Calculated properties

polar orthorhombic (Pca21) Hf0.75Zr0.25O2 with Al on 12.5% of the cation sites and compensating vacancies on 3.12% of the O sites, stress-free, one quasi-random Hf21Zr7Al4O62 cell, single domain, axis 1 the long one and 3 along the polarization as counted from fluorite
functional: r²SCAN+rVV10
remark: not checked against measurements; uncertain, as one strain is very soft
piezoelectric strain constant d33: -5.6 pm/V
piezoelectric strain constant d31: -6.4 pm/V
piezoelectric strain constant d32: -0.4 pm/V
piezoelectric strain constant d15: -3.6 pm/V
piezoelectric strain constant d24: 6.4 pm/V

wurtzite AlN with Mg on 18.8% of the cation sites and compensating vacancies on 6.25% of the N sites, stress-free, one quasi-random Al39Mg9N45 cell, single domain
functional: HSE06
remark: the same calculation in r2SCAN+rVV10 missed its lab check
piezoelectric strain constant d33: 10.8 pm/V
piezoelectric strain constant d31: -3.8 pm/V
piezoelectric strain constant d15: -3.3 pm/V
film piezoelectric modulus d33,f under substrate clamping, along c: 7.59 pm/V

wurtzite AlN alloyed with Mg and Ti at 16.7% and 16.7% of the cation sites, respectively, stress-free, one quasi-random Al32Mg8Ti8N48 cell, single domain
functional: r2SCAN
remark: the same calculation in r2SCAN+rVV10 missed its lab check
piezoelectric strain constant d33: 10.4 pm/V
piezoelectric strain constant d31: -3.8 pm/V
piezoelectric strain constant d15: -2.1 pm/V
film piezoelectric modulus d33,f under substrate clamping, along c: 6.98 pm/V

wurtzite GaN alloyed with Zn and Ge at 4.17% and 4.17% of the cation sites, respectively, stress-free, one quasi-random Ga44Zn2Ge2N48 cell, single domain
functional: r²SCAN+rVV10
remark: this method missed its lab check
piezoelectric strain constant d33: 2.7 pm/V
piezoelectric strain constant d31: -1.4 pm/V
piezoelectric strain constant d15: -3.2 pm/V
film piezoelectric modulus d33,f under substrate clamping, along c: 1.96 pm/V